Compound	Space group	System	Method	Result
tetragonal ordered AlSb0.5P0.5	P-4m2	-	r²SCAN	shear sound speed (polycrystalline) 3.412 km s⁻¹; elastic-constant Debye temperature TD 387.8 K
In3Al3P5As	P1	neutral As-on-In antisite (site 1 of 3), 24-atom cell, from the pure elements	SevenNet-l3i5+D3(BJ) (machine-learned potential)	ΔEf 1.3 eV